{"formula": "Sc5NS4", "sg": "I4/mmm, #139", "xc": "DFT (r2SCAN)", "electric field gradient V_zz at N [×10²¹ V/m²]": -3.99, "asymmetry parameter η of the N EFG tensor": 0.00, "magnitude of C_Q(N) [MHz]": 1.97, "highest pure quadrupole resonance frequency of nitrogen [MHz]": 1.48}
{"formula": "Zn2Cu4Hf3", "sg": "C2/m, #12", "xc": "DFT (r2SCAN)", "colour parameter L*": 82, "a* (CIELAB colour)": -3, "CIELAB b*": 7, "CIELAB chroma": 8}
{"formula": "Ra4CaCu2O9C", "sg": "Amm2, #38", "xc": "r2SCAN+U", "remark": "Its Cu is formally divalent, but has no moment here. Opposed spins weren't tried, and may lie lower and have a far wider gap, so this state and its values may be false", "E above hull [meV/atom]": 0.0, "theoretical density [g/cm^3]": 7.13, "formation energy with SOC [eV atom⁻¹]": -2.290}
{"formula": "Sn3InMg4", "sg": "Pmmm, #47", "xc": "DFT (r2SCAN)", "average Bader volume per Mg atom [Å^3]": 8.0, "average Bader volume per In atom [Å^3]": 35.9, "average Bader volume per Sn atom [Å^3]": 39.4}
{"formula": "Ca2SnBi", "sg": "P4/mmm", "xc": "r2SCAN+rVV10", "position of the reflectivity dip [nm]": 490, "dip reflectance [%]": 35}
{"formula": "Mg2Zn3Sn", "sg": "P63/mmc", "xc": "DFT (r2SCAN)", "E_f [eV atom⁻¹]": -0.07}
{"formula": "Ir2Bi5O12", "sg": "C2/m, #12", "xc": "DFT (r2SCAN)", "elastic stiffness constant C46 [GPa]": 2.1}
{"formula": "CaNi2P4", "sg": "Fddd", "xc": "DFT (r2SCAN)", "Ca 3d contribution to N(E_F) in states per eV per Ca atom": 0.14, "Ni 3d contribution to N(E_F) in states per eV per Ni atom": 0.52, "P 3p contribution to N(E_F) in states per eV per P atom": 0.23}